Computed values

We ran SevenNet-l3i5 (machine-learned potential) on the (100) surface of CoP (Pnma) (7.5 Å film) and found that its surface energy is 1.74 J m⁻².
When the (11-20) surface of AuAgAl (R3m) (7.4 Å film) is calculated with r²SCAN+rVV10 (remark: doubtful: it includes the strain energy of another functional's geometry), the surface energy is 1.23 J m⁻².
We ran r2SCAN meta-GGA on the (0001) face of hexagonal Mn₃Sn (P6₃/mmc) (8.5 Å thin film) (remark: doubtful: it includes the strain energy of another functional's geometry) and found that its surface energy is 0.94 J m⁻².
When the (100) face of tetragonal ZrGa₃ (I4/mmm) (7.7 Å thin film) is calculated with DFT (PBE) (remark: doubtful: the cell isn't fully relaxed), the surface energy is 1.45 J m⁻².
We ran DFT (PBE) on the (100) face of tetragonal Mg₂SnSiN₄ (I-4) (9.5 Å thin film) and found that its surface energy is 2.76 J m⁻².
We ran DFT (PBEsol) on the (11-20) face of wurtzite aluminum antimonide (P6₃mc) (10.9 Å thin film) and found that its surface energy is 0.57 J m⁻².
When the (11-20) face of rhombohedral copper indium oxide (CuInO₂) (R3m) (3.5 Å thin film) is calculated with DFT (PBE), the surface energy is 0.50 J m⁻².
When the (100) surface of alpha-ZrSi (Pnma) (3.5 Å film) is calculated with DFT (PBE) (remark: doubtful: it includes the strain energy of another functional's geometry), the surface energy is 2.31 J m⁻².
We ran DFT (PBEsol) on the (001) face of NaCl-type barium monoxide (8.2 Å thin film) and found that its surface energy is 0.40 J m⁻².
We ran DFT (PBEsol) on the (11-20) face of rhombohedral AuCu₃ (R-3m) (4.0 Å thin film) and found that its surface energy is 1.50 J m⁻².
When the (11-20) face of rhombohedral InGaAs₂ (R3m) (10.6 Å thin film) is calculated with PBE+D3(BJ) (remark: doubtful: it includes the strain energy of another functional's geometry), the surface energy is 0.70 J m⁻².
When the (110) face of orthorhombic BaFe₂S₃ (Cmcm) (6.6 Å thin film) is calculated with DFT-LDA (remark: doubtful: it includes the strain energy of another functional's geometry), the surface energy is 0.56 J m⁻².
We ran PBE+D3(BJ) on the (110) face of B1 zinc(II) oxide (10.7 Å thin film) (remark: doubtful: it includes the strain energy of another functional's geometry) and found that its surface energy is 1.82 J m⁻².
When the (10-10) face of trigonal KAgBr₂ (P-3m1) (7.3 Å thin film) is calculated with r2SCAN meta-GGA, the surface energy is 0.15 J m⁻².
When the (010) surface of Pb5SSe2Te2 (R3m) (4.4 Å film) is calculated with DFT-LDA (remark: doubtful: it includes the strain energy of another functional's geometry), the surface energy is 0.33 J m⁻².
When the (010) face of orthorhombic Ga₃AsSb₂ (Imm2) (12.9 Å thin film) is calculated with PBE+D3(BJ) (remark: doubtful: it includes the strain energy of another functional's geometry), the surface energy is 0.67 J m⁻².